DFT results

r2SCAN+rVV10 gives Mg<sub>3</sub>Mn<sub>3</sub>Se<sub>4</sub>Te<sub>2</sub> (space group P3m1, trigonal) (remark: not the ground state) a hole mass (harmonic mean over directions) of 0.362 m_e and a largest spin moment on one atom of 4.529 μB.
r2SCAN meta-GGA predicts that AgAu<sub>3</sub>Li<sub>4</sub>Se<sub>4</sub> (space group C2/m, monoclinic) (remark: doubtful: it relaxed to a cell whose proportions differ from the given one's by over 8%) has a hole mass (harmonic mean over directions) of 0.501 m_e, a shear modulus (Hill average) of 7.51 GPa, a Young's modulus (Hill average) of 20.99 GPa, a Poisson's ratio (Hill average) of 0.397 and a longitudinal speed of sound in a polycrystal of 2.585 km/s.
rev-vdW-DF2 predicts that Sn<sub>5</sub>SrTe<sub>6</sub> (space group C2/m, monoclinic) has a hole mass (harmonic mean over directions) of 0.122 m_e.
r2SCAN meta-GGA predicts that BiCa<sub>4</sub>ISe<sub>2</sub> (space group I4/mmm, tetragonal) (remark: doubtful) has a hole mass (harmonic mean over directions) of 0.479 m_e.
MS0 gives CsH2PO3S (space group Cm) (remark: doubtful) a hole mass (harmonic mean over directions) of 4.986 m_e.
r2SCAN meta-GGA gives MgCdHf2O6 (space group Amm2) a hole mass (harmonic mean over directions) of 0.865 m_e and a highest zone-centre vibration of the computed cell of 700.0 cm⁻¹.
r2SCAN meta-GGA predicts that LiTlBr2 (space group Cmcm) has a hole mass (harmonic mean over directions) of 0.736 m_e.
r2SCAN meta-GGA gives Au<sub>2</sub>CsK<sub>3</sub>P<sub>2</sub> (space group Pm, monoclinic) (remark: doubtful) a hole mass (harmonic mean over directions) of 2.280 m_e.
WC gives scandium aluminate (ScAlO<sub>3</sub>) (space group R-3c, rhombohedral) a hole mass (harmonic mean over directions) of 0.903 m_e.
r2SCAN+rVV10 predicts that As<sub>2</sub>Ga<sub>6</sub>InP<sub>5</sub> (space group R3m, rhombohedral) has a hole mass (harmonic mean over directions) of 0.272 m_e.
rev-vdW-DF2 gives Ag<sub>2</sub>S<sub>5</sub>Sr<sub>2</sub>Th (space group C2/m, monoclinic) a hole mass (harmonic mean over directions) of 0.766 m_e.
SCAN+rVV10 gives Ba2SiF8 (space group C2/m) (remark: doubtful) a hole mass (harmonic mean over directions) of 2.634 m_e.